formula  space group  functional  theoretical least direct gap [eV]  theoretical band gap with spin-orbit coupling [eV]  density [g/cm³]  energy above competing phases [meV/atom]
Cu2ZnGeTe2S2  C2  hybrid DFT (HSE06)  1.10  1.00  5.31  46